First-principles data

optPBE-vdW gives neutral Vac_Ca (site 1 of 2) in Ca8Pt5Au [I-4, tetragonal] (28-atom simulation cell, with respect to the elemental phases) (remark: doubtful: it includes the strain energy of another functional's geometry) a formation energy of 2.05 eV.

PET-OMat-S (machine-learned potential) gives neutral Se_Cr (site 2 of 2) in Cr3Se4 [P-1, triclinic] (Cr-rich limit, 28-atom supercell) (remark: doubtful) a formation energy of 3.16 eV.